Formula & Space group & System & Method & Remark & Result \\
\hline
La2GdAl3F18 & Immm & - & HSE06 & doubtful: it includes the strain energy of another functional's geometry & E_mix (ref. LaAlF₆ and GdAlF₆, both Fm3̄m) 2.337 meV atom⁻¹ \\
TiMnAl₂ & P4/mmm, no. 123 & substitutional Cu on the Mn site (CuMn), site fraction 1/8 & HSE06 & doubtful: the cells may be in different spin or electronic states, so their differences needn't come from the stated change & N(E) within ~0.4 eV of EF 0.352 states/eV per atom; spin polarization near the Fermi level -24.33 %; net spin magnetization integrated over the cell 30.18 μ_B; maximum spin magnetic moment on a single atom 4.062 μ_B \\
Y₆AsSe₅ & C2/m, no. 12 & - & WC & - & N(E) within ~0.4 eV of EF 0.434 states/eV per atom \\
Ni₂V₂O₇ (nickel pyrovanadate) & C2/m, no. 12 & substitutional Cl on the O site (Cl_O) (2-fold site), site fraction 1/21 & PBEsol & - & net spin magnetization integrated over the cell 11 μ_B; maximum spin magnetic moment on a single atom 1.464 μ_B \\
TaRh (001) surface & Pmma, no. 51 & 14.3 Å thick film & HSE06 & doubtful: it includes the strain energy of another functional's geometry & E_surf 2.57 J/m^2 \\
MgSc2Zn & P4mm & - & AM05 & - & N(E) within ~0.2 eV of EF 1.094 states/eV per atom; ⟨vF⟩ 2.839 10⁵ m/s \\
HfZrAsP (112̄0) surface & P3̄m1, no. 164 & 7.4 Å thick film & r²SCAN & - & work function φ 4.01 eV \\
SrMg₂As₂ (101̄1) surface & P3̄m1, no. 164 & 6.8 Å thick film & LDA & - & IP 3.90 eV \\
AgRh5Se8 & F-43m & - & r²SCAN & - & N(E) within ~0.4 eV of EF 0.522 states/eV per atom \\
In2GaAlO6 & R-3 & - & LDA & - & average electron effective mass 0.23 m_e \\
ordered Zn₀.₂Cd₀.₈S & I4̄, no. 82 & - & Stillinger-Weber (force field) & - & atomic volume 23.8 A^3/atom \\
CsPbCl₂Br & P4/mbm, no. 127 & - & SCAN+rVV10 & - & average electron effective mass 0.25 m_e \\
La₂LuScO₆ & P6̄m2, no. 187 & substitutional Cl on the O site (ClO) (next to 3 Lu), site fraction 1/24 & HSE06 & doubtful: two programs disagree under PBEsol & substitutional energy 3.63 eV \\
Ba₃Ag₂Sn₂ & - & (001) film, slab thickness of about 8 Å, indexed in the ordered cell, Sn atoms nearest the surface replaced with In & HSE06 & - & N(E) within ~0.2 eV of EF 0.876 states/eV per atom \\
Co₃Zn₂Ge₂ & R3̄m, no. 166 & - & r²SCAN & - & calculated energy gap 0.00 eV \\
SrCaMnBiO6 & Cm & - & r²SCAN & - & net magnetic moment μ 0.33 μ_B/atom \\
SrTl & Pm-3m & (110) surface, 8.5 Å film & HSE06 & doubtful: it includes the strain energy of another functional's geometry & E_surf 0.55 J/m^2 \\
Sn₂Ge₃SSe₄ & Cm, no. 8 & - & PBEsol & - & a 6.914 Å; unit-cell parameter b 4.003 Å; c-axis lattice parameter 16.82 Å \\
RbSn₂Cl₅ & I4/mcm, no. 140 & substitutional Ga on the Sn site (GaSn), 25% Ga substitution & HSE06 & doubtful & calculated largest energy gap near the Fermi level 1.803 eV \\
LaAg₄Al₂ & - & (100) film, around 10 Å in thickness, indices relative to the ordered structure's axes & r²SCAN & doubtful & N(E) within ~0.2 eV of EF 0.496 states/eV per atom \\
IrCo₄Ni₂ (112̄0) surface & R3m, no. 160 & 5.1 Å thick film & PBEsol & - & net magnetic moment μ 1.23 μ_B/atom \\
AcZnAsO (101) surface & P4/nmm, no. 129 & 11.3 Å thick film & PET-MAD-S 1.6 (machine-learned potential) & - & E_surf 0.80 J/m^2 \\
B19 WIr (110) surface & Pmma, no. 51 & 10.5 Å thick film & PBEsol & - & work function φ 4.66 eV \\
Hf₂ZrSn₂S₁₀ & Cm, no. 8 & sheet, 1L & rVV10 & - & electron affinity χ 5.96 eV \\
Rb₂AgAuH₆ (100) surface & I4/mmm, no. 139 & 8.7 Å thick film & LAK & - & electron affinity χ 1.99 eV \\
CaV2O6 & C2/m & In substituting for V, 1 in 6 & HSE06 & - & calculated energy gap between occupied and unoccupied states 1.907 eV; net spin magnetization integrated over the cell 2 μ_B; maximum spin magnetic moment on a single atom 0.870 μ_B \\
Zr₄GaGeC₂ & P6̄m2, no. 187 & - & BEEF-vdW & - & N(E) within ~0.4 eV of EF 0.348 states/eV per atom \\
Ta₁₀Ge₇ & P3̄1m, no. 162 & substitutional Zn on the Ge site (ZnGe) (6-fold site), site fraction 1/14 & MACE-MPA-0 (machine-learned potential) & - & substitutional energy 0.70 eV \\
InGa₃N₂Sb₂ & Cm, no. 8 & - & PBEsol & - & ΔHf 0.03 eV/atom \\
WAlO4 & C2/m & Br substituting for O (site 2 of 3), 1 in 24 & HSE06 & - & calculated energy gap between occupied and unoccupied states 1.050 eV; maximum spin magnetic moment on a single atom 0.209 μ_B \\
CaF2-type cobalt disilicide & - & substitutional Mg on the Si site (MgSi), site fraction 1/16 & r²SCAN & - & substitutional energy 1.53 eV \\
ThCrS₃ (100) surface & Pnma, no. 62 & 3.5 Å thick film & PBEsol & not the ground state & net magnetic moment μ 0.80 μ_B/atom \\